Simulation summary

[N12] AgIn4SbSe8 (#160), neutral Se vacancy (VSe) (next to 1 Ag and 3 In), 28-atom cell, from the pure elements (remark: doubtful: it includes the strain energy of another functional's geometry): E_form = 1.85 eV
[DFT (PBEsol)] TiAl7 (P2/m), neutral Al-on-Ti antisite, 32-atom cell, Ti-rich: E_form = 0.91 eV
[r²SCAN+SOC] Ti4WAl2C3 (#160), neutral Ti vacancy (VTi) (site 1 of 4), 40-atom cell, from the pure elements: E_form = 6.40 eV
[MACE-MPA-0 (machine-learned potential)] MgScPd6 (P4/mmm), neutral Mg vacancy, 32-atom cell, from the pure elements: E_form = 3.11 eV
[MS1] SrGaBi (#62), neutral Bi vacancy (VBi), 24-atom cell, from the pure elements (remark: doubtful: it includes the strain energy of another functional's geometry): E_form = 1.62 eV
[r2SCAN meta-GGA] HgGeTe (#156), neutral Ge vacancy (VGe), 27-atom cell, from the pure elements: E_form = 0.30 eV
[PET-OMat-S (machine-learned potential)] Fe3Pt2Ni3 (#47), neutral Ni vacancy (VNi) (next to 4 Fe, 4 Ni and 4 Pt), 32-atom cell, from the pure elements: E_form = 1.54 eV
[r2SCAN meta-GGA] YPtAs (#194), neutral As-on-Pt antisite (AsPt), 36-atom cell, from the pure elements: E_form = 2.44 eV
[r2SCAN meta-GGA] InAl3As3Sb (#1), neutral Al vacancy (VAl) (next to 3 As and 1 Sb), 32-atom cell, from the pure elements: E_form = 4.03 eV
[mBEEF] KBO2 (potassium metaborate) (#167), neutral O vacancy (VO) (4-fold site), 48-atom cell, from the pure elements (remark: doubtful: it includes the strain energy of another functional's geometry): E_form = 5.87 eV
[r2SCAN meta-GGA] MgPtPdAu (#47), neutral Au vacancy (VAu), 32-atom cell, from the pure elements: E_form = 1.71 eV
[r²SCAN+SOC] NbN (niobium nitride) (#189), neutral N vacancy (VN), 36-atom cell, N-rich: E_form = 3.50 eV
[r²SCAN+SOC] Ta5Mo3 (#123), neutral Mo-on-Ta antisite (MoTa) (site 3 of 3), 32-atom cell, Mo-rich (remark: doubtful: it includes the strain energy of another functional's geometry): E_form = -0.32 eV
[PET-OMat-S (machine-learned potential)] Pt3Au (#166), neutral C interstitial (C_i), 36-atom cell, Pt-rich: E_form = 1.35 eV
[DFT (PBEsol)] In6AlP3As4 (#8), neutral Al-on-As antisite (AlAs) (site 3 of 4), 42-atom cell, from the pure elements: E_form = 0.74 eV
[HSE06 hybrid DFT] CaPbTi2O6 (#38), neutral O vacancy (VO) (site 1 of 4), 30-atom cell, from the pure elements: E_form = 5.87 eV
[DFT (PBEsol)] IrAl6Si2 (#157), neutral Al vacancy (VAl) (4-fold site), 27-atom cell, from the pure elements: E_form = 1.78 eV
[DFT (PBEsol)] TiPd4Al3 (R-3m), neutral Al-on-Ti antisite, 32-atom cell, from the pure elements: E_form = -0.45 eV
[r²SCAN+D3(BJ)] Ga4BAs4Sb (R3m), neutral Sb-on-As antisite (site 3 of 4), 40-atom cell, from the pure elements: E_form = 0.84 eV
[r²SCAN+D3(BJ)] In7GaTe3Se5 (#156), neutral Te-on-In antisite (TeIn) (site 2 of 7), 48-atom cell, from the pure elements: E_form = 2.18 eV
[OFR2] Al4Ti2C5 (#166), neutral Ti vacancy (VTi), 33-atom cell, from the pure elements (remark: doubtful: it includes the strain energy of another functional's geometry): E_form = 7.69 eV
[r2SCAN meta-GGA] Y3ScO (Pm-3m), neutral Sc vacancy, 35-atom cell, from the pure elements: E_form = 1.53 eV
[r2SCAN meta-GGA] TiIrGe (#190), neutral Ge-on-Ir antisite (GeIr) (10-fold site), 36-atom cell, from the pure elements: E_form = 2.12 eV
[DFT (PBEsol)] In3Al3P4As2 (#156), neutral P vacancy (VP) (site 2 of 4), 36-atom cell, from the pure elements: E_form = 3.51 eV
[HSE06+D3(BJ)] BiSbSe3 (#31), neutral Se vacancy (VSe) (site 3 of 6), 40-atom cell, from the pure elements (remark: doubtful: it includes the strain energy of another functional's geometry): E_form = 2.04 eV
[MACE-MPA-0 (machine-learned potential)] CaPdO3 (#182), neutral Ca self-interstitial (Ca_i), 30-atom cell, from the pure elements: E_form = -4.51 eV
[r2SCAN meta-GGA] Rh3InPbS2 (#166), neutral Pb vacancy (VPb), 28-atom cell, from the pure elements: E_form = 2.61 eV
[DFT-LDA] Mg2OS (#59), neutral H interstitial (H_i), 32-atom cell, from the pure elements (remark: doubtful: it includes the strain energy of another functional's geometry): E_form = 3.00 eV
[MS-B86bl] Ga5AlPSb5 (#1), neutral Li interstitial (Li_i), 24-atom cell, from the pure elements (remark: doubtful: it includes the strain energy of another functional's geometry): E_form = -0.18 eV
[HSE06+D3(BJ)] NbWMoS6 (P3m1), neutral S-on-W antisite, 36-atom cell, from the pure elements (remark: doubtful: it includes the strain energy of another functional's geometry): E_form = 6.65 eV
[vdW-DF-cx] Ca2Cu4ZnGe3 (#115), neutral Zn-on-Cu antisite (ZnCu) (site 2 of 3), 30-atom cell, from the pure elements (remark: doubtful: it includes the strain energy of another functional's geometry): E_form = -0.04 eV
[r²SCAN+D3(BJ)-ATM+SOC] TaNbC2 (P-1), neutral C vacancy (site 1 of 5), 32-atom cell, from the pure elements (remark: doubtful: it includes the strain energy of another functional's geometry): E_form = 0.65 eV